DFT results

Q: What does r2SCAN meta-GGA give for the (1 0 0) facet of cubic Mg₂Sc₆C (Fm3̄m)?
A: The surface energy is 1.17 J m-2.

Task: estimate the r2SCAN meta-GGA result for the (1 0 1) facet of orthorhombic Al₈In₈Zn₇MgO₃₂ (Fmm2).
Answer: surface energy 1.18 J m-2

Q: What does r2SCAN meta-GGA give for the (1 1 0) facet of cubic GaCo₂Ge (Fm3̄m)?
A: The surface energy is 1.20 J m-2.

Task: estimate the r2SCAN meta-GGA result for the (1 1 0) facet of cubic AlIrLi₂ (F4̄3m).
Answer: surface energy 1.30 J m-2

Task: estimate the r2SCAN+rVV10 result for the (1 0 0) facet of monoclinic NbMnSe₅ (P2₁/m).
Answer: surface energy 0.21 J m-2

Q: What does r2SCAN meta-GGA give for the (022̄1) facet of trigonal GaInTe (P3m1)?
A: The surface energy is 0.28 J m-2.

Q: What does r2SCAN meta-GGA give for the (1 0 1̄) facet of monoclinic Hf₆N₅ (C2/m)?
A: The surface energy is 1.67 J m-2.

Q: What does r2SCAN meta-GGA give for the (1 2 1̄) facet of triclinic GaBi₁₅O₂₄ (P1)?
A: The surface energy is 0.22 J m-2.

Task: estimate the r2SCAN meta-GGA result for the (150) surface of SrBiO2(NO3) (Cmcm).
Answer: surface energy 0.51 J m-2

Q: What does r2SCAN meta-GGA give for the (11-1) surface of RaNb2O6 (P21/c)?
A: The surface energy is 0.82 J m-2.

Q: What does r2SCAN meta-GGA give for the (202̄5) facet of hexagonal Ru₂B₃ (P6₃/mmc)?
A: The surface energy is 2.92 J m-2.

Task: estimate the r2SCAN meta-GGA result for the (101̄0) facet of hexagonal FeScGe (P6̄2m).
Answer: surface energy 1.73 J m-2

Task: estimate the RPBE result for the (1 1 0) facet of cubic NiBiSe (P2₁3) (nonmagnetic calculation).
Answer: surface energy 0.35 J m-2

Task: estimate the r2SCAN meta-GGA result for the (1 0 0) facet of orthorhombic IrMnO₄ (Cmmm).
Answer: surface energy 1.05 J m-2

Task: estimate the r2SCAN meta-GGA result for the (0 1 1) facet of orthorhombic Al₅Ni₂Ca (Immm) (nonmagnetic calculation).
Answer: surface energy 1.53 J m-2

Task: estimate the r2SCAN+rVV10 result for the (100) surface of Sn5S7 (C2/m).
Answer: surface energy 0.28 J m-2

Q: What does r2SCAN+rVV10 give for the (1 0 1) facet of monoclinic Cd₂MgTe₃ (Cc)?
A: The surface energy is 0.41 J m-2.

Q: What does r2SCAN meta-GGA give for the (210) surface of InAl3As4 (P-43m)?
A: The surface energy is 0.98 J m-2.

Q: What does r2SCAN+rVV10 give for the (4 0 1̄) facet of monoclinic TeSe₄ (Cc) (remark: may be polar)?
A: The surface energy is 0.20 J m-2.

Q: What does r2SCAN meta-GGA give for the (011̄2) facet of rhombohedral Sn₂Ni₂ZrSc (R3m) (nonmagnetic calculation)?
A: The surface energy is 1.65 J m-2.

Task: estimate the r2SCAN+rVV10 result for the (1 0 3) facet of orthorhombic Ti₂ScN₂ (Immm).
Answer: surface energy 1.83 J m-2

Task: estimate the r2SCAN meta-GGA result for the (2 1 0) facet of tetragonal Zr₃Si (P4₂/n).
Answer: surface energy 1.96 J m-2

Task: estimate the r2SCAN meta-GGA result for the (1 1 1) facet of cubic AlPdLi₂ (F4̄3m).
Answer: surface energy 0.81 J m-2

Q: What does r2SCAN meta-GGA give for the (1 0 3) facet of tetragonal Zn₅Sr₂Si₃ (P4mm)?
A: The surface energy is 0.92 J m-2.